At the r2SCAN+rVV10 level, orthorhombic Al1 As1 S1 (Pbam, orthorhombic) shows a bulk modulus of 25 GPa.
According to DFT-PBEsol, rhombohedral Co1 Pd2 Rh4 (R-3m, rhombohedral) has a bulk modulus of 254 GPa.
According to DFT-r2SCAN, tetragonal Al2 Ru2 Sc1 (I4/mmm, tetragonal) has a bulk modulus of 165 GPa.
According to r2SCAN+rVV10, tetragonal As1 Be1 K1 (P4/nmm, tetragonal) has a bulk modulus of 33 GPa.
According to DFT-r2SCAN, orthorhombic Pt2 Ta1 (Immm, orthorhombic) has a bulk modulus of 276 GPa.
At the DFT-r2SCAN level, triclinic Ba1 Ca1 Li4 N6 Si2 Sr1 (P1, triclinic) shows a bulk modulus of 78 GPa.
According to DFT-r2SCAN, monoclinic O9 Sc1 Sr2 V2 (P21/m, monoclinic) has a bulk modulus of 68 GPa.
At the r2SCAN+rVV10 level, triclinic Fe1 Ge1 Si30 (P1, triclinic) shows a bulk modulus of 98 GPa.